Calculated properties

Formula, Symmetry, Functional, Remark, Energy of mixing from In6Sb3Te2Se and In6Bi3Te2Se in the C2/m structure [meV/atom]
In6BiSb2Te2Se, C2/m, TPSS, doubtful: it includes the strain energy of another functional's geometry, -0.466